Simulation summary

Compound; Symmetry; Method; Result
La3CoAl; C2/m; r²SCAN; "average Bader volume per La atom 27.7 Å3; average Bader volume per Co atom 22.5 Å3; average Bader volume per Al atom 32.2 Å3"
InGaTiF6; C2; r2SCAN+U shifted to the HSE06 gap; "RI at 589 nm (38° from the c axis) 1.85; refractive index along the b axis at 589 nm 1.87; principal refractive index at 589 nm (46° from a) 1.94"